r2SCAN+U+rVV10 run on TlAgCoBr4 (I-4) finished: formation energy = -0.61 eV per atom
r2SCAN+U run on K2PuO3 (potassium plutonium oxide) (#12) finished: formation energy = -2.59 eV per atom